single Rh adatom on hydroxylated monoclinic HfO2(-111), with 2.3 terminal OH and 2.3 bridging OH per nm², unreacted adsorbed state | HSE06+D3(BJ)//r2SCAN+rVV10 (remark: the same calculation in r2SCAN+rVV10 missed its lab check; may include a change of the surface itself) | single-atom adsorption strength relative to the gas-phase atom (higher = more strongly bound) 2.54 eV
intermetallic PtAl₂ (#225), migration of the Cl interstitial, Cl on a Pt site with the Pt atom pushed out at rest, highest saddle for 3D diffusion, Cl coordinated by 2 Al and 2 Pt, host Al displaced from lattice sites | DFT-r2SCAN | q_Bader(Cl) -0.86 e | Cl Bader volume 19.0 Å^3
aqueous cleavage of the Ge-Si bond of GeH2-Si on an edge of a ten-atom cage cut from silicon and capped with H, as on a (100) face, with Si elsewhere (a cluster model of SiGe) by F⁻, adduct-free direct pathway, 1 M etchant, 3 added explicit waters | ωB97M-V/SMD//B3LYP-D4 (remark: this method missed its lab check; the change with temperature is unreliable; ωB97M-V's barriers for Ge and SiGe are far above those from measured etch rates) | overall free-energy barrier ΔG‡ (80 °C, largest climb from the reactants or any earlier minimum) 167.0 kJ/mol | log10(k_Eyring/s⁻¹) per bond at 80 °C with 1 mol/L etchant -11.8
a bilayer of HfSSe (S-Hf-Se from the bottom) on HfSSe (Se-Hf-S from the bottom) with its upper layer shifted 5/12 of the cell's long diagonal from AcB BaC stacking, sites lettered from the bottom, anions in capitals, AcB CbA is at 1/3 | r2SCAN+rVV10 (remark: not checked against measurements) | total energy minus that of the AcB CbA stacking 3.78 meV per unit cell | van der Waals gap (distance between facing atomic planes) 3.174 Å
reaction Rh(MeCp)* → Rh(cyclo[C(CH2)CHCHCHCH])* + H* on Rh(100) | optB88-vdW//rev-vdW-DF2 (remark: this method puts whole depositions too far uphill; a ligand is bound by another atom than usual; an adsorbate's ring lies on the surface, and has nearly left its metal) | reaction energy with each species adsorbed separately -0.40 eV
clean h-La₂O₃(0001) surface, F atom (bonded to 3 La of the surface) of reacted F2 (split into 2 × F (on La)), adsorbed at an areal density of 0.83/nm² | PBEsol ΔSCF on r2SCAN+rVV10 geometries (remark: not checked against measurements; other products may be lower; a little less sure, as it converged slowly) | F 1s core-level shift with respect to F bound to another F in gaseous F₂ -8.66 eV
ideal fcc Ag crystal, mode I loading normal to (111) at 0 K, fixed cross-section, no shear, slip suppressed by the minimum cell size, tension positive | DFT-PBEsol | axial stress at an applied strain of 30% 13.4 GPa
reaction Ti(N(CH3)2)2Cl2(g) + 8 SiH2I2(g) → TiSi2(s) + 4 SiI4(g) + 2 CH3NCH2(g) + 2 SiH3Cl(g) + 6 H2(g) | optB88-vdW//rev-vdW-DF2 (remark: this method missed its lab check, putting depositions too far uphill) | E_elec(products) − E_elec(reactants) 3.07 eV | reaction free energy at 200 °C with each gas at 1 bar 0.39 eV | reaction free energy at 300 °C with each gas at 1 bar -0.07 eV | reaction free energy at 400 °C with each gas at 1 bar -0.54 eV